First-principles data

r²SCAN+rVV10 predicts that ZnInAsSe (No. 160) has an electron effective mass of 0.08 m_0. r²SCAN+rVV10 predicts that Hf2ZrS6 (C2/m) has an electron effective mass of 0.52 m_0. r²SCAN+rVV10 predicts that C₆H₄S₄ (No. 14) has an electron effective mass of 1.50 m_0. r²SCAN+U gives Mn₃Fe₂Ti(PO₄)₆ (No. 1) an electron effective mass of 1.40 m_0. DFT (r2SCAN) predicts that K3NaCr2O8 (C2/c) has an electron effective mass of 7.00 m_0. r²SCAN+rVV10 gives Ba₄SiAs₄ (No. 137) an electron effective mass of 0.55 m_0. r²SCAN+rVV10 predicts that CsICl2 (R-3m) has an electron effective mass of 1.20 m_0. DFT (r2SCAN) gives In₂PuO₆ (No. 136) an electron effective mass of 5.00 m_0. r²SCAN+rVV10 gives RbAg₂SbS₄ (No. 154) an electron effective mass of 0.24 m_0. r²SCAN+U gives BaTi₈O₁₆ (No. 82) an electron effective mass of 4.50 m_0. r²SCAN+rVV10 gives Na₂PbHfTe₄ (No. 10) an electron effective mass of 0.49 m_0. r²SCAN+rVV10 predicts that CaSO4·2H2O (C2/c) has an electron effective mass of 0.56 m_0. r²SCAN+rVV10 predicts that AgPuSe₂ (No. 113) has an electron effective mass of 4.10 m_0. r²SCAN+rVV10 gives RbGdTeSe (No. 160) an electron effective mass of 0.66 m_0. r²SCAN+rVV10 gives TlNpH₂Br₈ (No. 2) an electron effective mass of 24.00 m_0. r²SCAN+rVV10 predicts that NbOTe₄Cl₄ (No. 2) has an electron effective mass of 0.66 m_0. r²SCAN+rVV10 gives Ba₂ScAlSe₅ (No. 36) an electron effective mass of 0.59 m_0. r²SCAN+U+rVV10 predicts that CsAgVBr₆ (No. 5) has an electron effective mass of 12.00 m_0. r²SCAN+U+rVV10 predicts that NaLi2VBr6 (R3) has an electron effective mass of 5.20 m_0. DFT (r2SCAN) predicts that KSb₂O₄H₂Te₂ (No. 148) has an electron effective mass of 0.67 m_0. DFT (r2SCAN) predicts that CaSeO₄ (No. 181) has an electron effective mass of 0.61 m_0. DFT (r2SCAN) predicts that NaCaSiO3(OH) (P21) has an electron effective mass of 0.48 m_0. DFT (r2SCAN) predicts that Sr2BiRuO6 (C2/m) has an electron effective mass of 0.73 m_0. DFT (r2SCAN) predicts that BaYCuO₃ (No. 63) has an electron effective mass of 1.60 m_0.